crystal  space group  case  theory  result
PbRu2TiO6  R3  Ga substituting for Pb, 1 in 4  r²SCAN  cell length a 5.245 Å; unit-cell parameter c 14.61 Å; ⟨dNN⟩ (dopant site, 3-fold coordination) 1.922 Å; volume change per atom -1.250 %
CuPdHf6  C2/m  substitutional silver on the copper site, site fraction 1/4  r²SCAN  cell length a 6.330 Å; lattice parameter b 6.328 Å; unit-cell parameter c 8.558 Å; ⟨dNN⟩ (dopant site, 12-fold coordination) 2.999 Å; volume change per atom 0.818 %
AlInCu2O4  Pmma  substitutional lead on the copper site (site 1 of 2), site fraction 1/8  r²SCAN  cell length a 11.69 Å; lattice parameter b 3.040 Å; unit-cell parameter c 5.412 Å; ⟨dNN⟩ (dopant site, 2-fold coordination) 2.257 Å; volume change per atom 1.965 %
HfCo2Al  Fm-3m  Zr substituting for Hf, 1 in 8  PBEsol  cell length a 5.968 Å; ⟨dNN⟩ (dopant site, 8-fold coordination) 2.592 Å; volume change per atom 0.217 %
H2Cd2SO6  C2/c  substitutional zinc on the cadmium site, site fraction 1/8  r²SCAN  cell length a 11.57 Å; lattice parameter b 7.643 Å; unit-cell parameter c 6.434 Å; ⟨dNN⟩ (dopant site, 8-fold coordination) 2.245 Å; volume change per atom -2.231 %
In3GaAl2N6  C2  Cd substituting for Al, 1 in 8  r²SCAN  cell length a 10.48 Å; lattice parameter b 4.725 Å; unit-cell parameter c 6.709 Å; ⟨dNN⟩ (dopant site, 4-fold coordination) 2.213 Å; volume change per atom 1.879 %
Zn3SeTe2  Pmm2  -  r²SCAN  cell length a 4.227 Å; lattice parameter b 12.67 Å; unit-cell parameter c 5.947 Å
W2CoPt4Cu  Pmmm  Mn substituting for Cu, 1 in 4  r²SCAN  cell length a 3.837 Å; lattice parameter b 3.840 Å; unit-cell parameter c 7.849 Å; ⟨dNN⟩ (dopant site, 12-fold coordination) 2.739 Å; volume change per atom 0.210 %
Li2O (lithium oxide)  -  film with its surfaces parallel to the (311) planes, thickness: approx. 14 Å  PBEsol  cell length a 3.238 Å; lattice parameter b 10.74 Å; mean nearest-neighbour distance 1.888 Å; thickness t measured between outermost atomic centres 12.85 Å
ZnCuAgGeTe4  I-4  substitutional gold on the silver site, site fraction 1/4  r²SCAN  cell length a 6.129 Å; unit-cell parameter c 12.27 Å; ⟨dNN⟩ (dopant site, 4-fold coordination) 2.710 Å; volume change per atom -0.231 %
Mg2ZnO3  Cmmm  Cd substituting for Mg (site 1 of 3), 1 in 16  r²SCAN  cell length a 4.256 Å; lattice parameter b 12.76 Å; unit-cell parameter c 4.251 Å; ⟨dNN⟩ (dopant site, 6-fold coordination) 2.248 Å; volume change per atom 1.802 %
B2 ruthenium aluminide  Pm-3m  substitutional arsenic on the ruthenium site, 6.25% As-doped  r²SCAN  cell length a 2.992 Å; ⟨dNN⟩ (dopant site, 8-fold coordination) 2.728 Å; volume change per atom 1.041 %
LaCs3I6  P42/m  -  HSE06  cell length a 10.79 Å; unit-cell parameter c 8.919 Å
Zr2Sn3S5Se5  P3m1  Br substituting for S (site 3 of 5), 1 in 15  r²SCAN+D3(BJ)  cell length a 3.744 Å; unit-cell parameter c 30.41 Å; ⟨dNN⟩ (dopant site, 3-fold coordination) 2.874 Å; volume change per atom 0.603 %
GeSiN2O  Pc  Se substituting for O (next to 1 Ge and 1 Si), 1 in 8  HSE06  cell length a 5.136 Å; lattice parameter b 8.179 Å; unit-cell parameter c 5.769 Å; ⟨dNN⟩ (dopant site, 2-fold coordination) 2.237 Å; volume change per atom 2.470 %
Ti5Sn2  C2/m  Nb substituting for Ti (site 1 of 3), 1 in 20  r²SCAN  cell length a 9.740 Å; lattice parameter b 3.784 Å; unit-cell parameter c 6.937 Å; ⟨dNN⟩ (dopant site, 12-fold coordination) 2.943 Å; volume change per atom 0.210 %